DFT results

[DFT (PBEsol)] α-cristobalite SiO2(101) slab bearing 4.9 single silanols (≡Si-OH) per square nanometer of surface, band of the O-H stretch of weakly hydrogen-bonded OH bonded to Si (the lower in wavenumber of 2 such; one mode per cell) at the reacting site before the step O-HfI3* + H2S → O-HfI2(SH)* + HI (earlier: HfI4 binds at O-H and loses I as HI), 1.6 nm² cell (remark: not checked against measurements): infrared intensity (per cell, field normal to the surface) = 150 km/mol